At the rev-vdW-DF2 level, Hf3S3Se2Te (P3m1) shows a heat of formation of -1.44 eV/atom.